crystal  space group  case  functional  result
cubic intermetallic TaNbW2  Fm-3m  -  DFT-r2SCAN  unit-cell edge length a 6.454 angstrom
cubic intermetallic Co3Ga  Fm-3m  palladium on the cobalt site (next to 8 Co), 1 in 24  DFT-r2SCAN  unit-cell edge length a 5.701 angstrom; average bond length at the dopant site (8 nearest neighbors) 2.550 angstrom; relative change in volume per atom 1.665 %
cinnabar (HgS)  P3221  silicon on the mercury site, 1 in 12  r2SCAN+rVV10  unit-cell edge length a 3.992 angstrom; lattice parameter c 9.626 angstrom; average bond length at the dopant site (2 nearest neighbors) 2.389 angstrom; relative change in volume per atom -3.766 %
monoclinic thallium gold oxide TlAu3O6  C2/m  -  r2SCAN+D3(BJ)  unit-cell edge length a 10.59 angstrom; b-axis lattice constant 6.728 angstrom; lattice parameter c 4.081 angstrom
hexagonal palladium molybdenum phosphide PdMoP2  P63/mmc  -  DFT-r2SCAN  unit-cell edge length a 3.424 angstrom; lattice parameter c 11.88 angstrom
α-Sn  -  niobium at a substitutional site, 3.12% Nb  DFT-r2SCAN  unit-cell edge length a 6.559 angstrom; average bond length at the dopant site (4 nearest neighbors) 2.760 angstrom; relative change in volume per atom -0.341 %
β-Y2Si2O7  C2/m  Rh substituting for Si, 1 in 6  DFT-HSE06  unit-cell edge length a 6.788 angstrom; b-axis lattice constant 9.021 angstrom; lattice parameter c 4.879 angstrom; average bond length at the dopant site (4 nearest neighbors) 1.884 angstrom; relative change in volume per atom 2.376 %
monoclinic Ga5P2As2Sb  C2  -  DFT-r2SCAN  unit-cell edge length a 12.65 angstrom; b-axis lattice constant 5.672 angstrom; lattice parameter c 8.949 angstrom
trigonal In6Te2Se3S  P3m1  -  r2SCAN+D3(BJ)  unit-cell edge length a 4.100 angstrom; lattice parameter c 25.54 angstrom
monoclinic zirconium titanium selenide ZrTiSe4  P2/m  bismuth on the selenium site (next to 2 Ti and 1 Zr), 6.25% Bi  r2SCAN+D3(BJ)  unit-cell edge length a 6.099 angstrom; b-axis lattice constant 3.680 angstrom; lattice parameter c 6.364 angstrom; average bond length at the dopant site (3 nearest neighbors) 2.949 angstrom; relative change in volume per atom 0.555 %
delafossite YCuO2  R-3m  Ti substituting for Y, 1 in 7  DFT-r2SCAN  unit-cell edge length a 3.466 angstrom; average bond length at the dopant site (6 nearest neighbors) 2.093 angstrom; relative change in volume per atom -3.663 %
Sc2IrAl  P4/mmm  -  DFT-r2SCAN  unit-cell edge length a 3.321 angstrom; lattice parameter c 6.503 angstrom
rhombohedral SrGa2B2O7  R32  aluminum on the boron site, 1 in 8  DFT-HSE06  unit-cell edge length a 4.985 angstrom; lattice parameter c 24.74 angstrom; average bond length at the dopant site (3 nearest neighbors) 1.682 angstrom; relative change in volume per atom 0.701 %
triclinic W4MoGe5Si5  P1  arsenic on the germanium site (next to 2 Ge, 3 Si and 5 W), 1 in 10  DFT-r2SCAN  unit-cell edge length a 4.625 angstrom; b-axis lattice constant 6.537 angstrom; lattice parameter c 8.008 angstrom; average bond length at the dopant site (10 nearest neighbors) 2.681 angstrom; relative change in volume per atom 0.211 %
Ru3PtAl4  R-3m  -  DFT-r2SCAN  unit-cell edge length a 4.228 angstrom; lattice parameter c 20.74 angstrom
rhombohedral cadmium zinc tin oxide CdZn3SnO6  R3m  -  DFT-r2SCAN  unit-cell edge length a 3.382 angstrom; lattice parameter c 41.85 angstrom
monoclinic indium aluminum sulfide InAlS2  C2/m  nitrogen on the sulfur site (2-fold site), 1 in 16  DFT-r2SCAN  unit-cell edge length a 10.73 angstrom; b-axis lattice constant 5.724 angstrom; lattice parameter c 6.685 angstrom; average bond length at the dopant site (2 nearest neighbors) 1.800 angstrom; relative change in volume per atom 0.351 %
Ge3Si3N8  P3  Al substituting for Ge (site 1 of 2), 1 in 6  DFT-r2SCAN  unit-cell edge length a 7.988 angstrom; lattice parameter c 5.790 angstrom; average bond length at the dopant site (4 nearest neighbors) 1.847 angstrom; relative change in volume per atom 0.246 %
tetragonal barium scandium silver oxide Ba2ScAgO4  P4/mmm  titanium on the scandium site, 1 in 4  DFT-r2SCAN  unit-cell edge length a 4.094 angstrom; lattice parameter c 8.378 angstrom; average bond length at the dopant site (6 nearest neighbors) 1.991 angstrom; relative change in volume per atom -2.057 %
trigonal Zr2Sn2S5Se3  P3m1  phosphorus on the sulfur site (site 4 of 5), 1 in 20  r2SCAN+D3(BJ)  unit-cell edge length a 3.731 angstrom; lattice parameter c 23.79 angstrom; average bond length at the dopant site (3 nearest neighbors) 2.610 angstrom; relative change in volume per atom -0.537 %
Mg3In  P63/mmc  Sn substituting for In, 1 in 12  DFT-r2SCAN  unit-cell edge length a 6.283 angstrom; lattice parameter c 5.198 angstrom; average bond length at the dopant site (12 nearest neighbors) 3.163 angstrom; relative change in volume per atom 0.106 %
tetragonal Hf3Nb2C3N2  I4/mmm  -  DFT-r2SCAN  unit-cell edge length a 3.200 angstrom; lattice parameter c 22.80 angstrom; crystal density 11.17 g/cm3; mean nearest-neighbour (NN) spacing 2.228 angstrom; separation of the closest pair of atoms 2.183 angstrom
24R-SiC  R3m  gallium on the silicon site (site 3 of 8), 3.12% Ga  DFT-r2SCAN  unit-cell edge length a 3.083 angstrom; lattice parameter c 60.63 angstrom; average bond length at the dopant site (4 nearest neighbors) 1.993 angstrom; relative change in volume per atom 0.600 %
monoclinic SbAs3Te6  P21/m  lead on the antimony site, 1 in 4  r2SCAN+D3(BJ)  unit-cell edge length a 12.10 angstrom; b-axis lattice constant 4.064 angstrom; lattice parameter c 13.24 angstrom; average bond length at the dopant site (3 nearest neighbors) 3.119 angstrom; relative change in volume per atom -0.099 %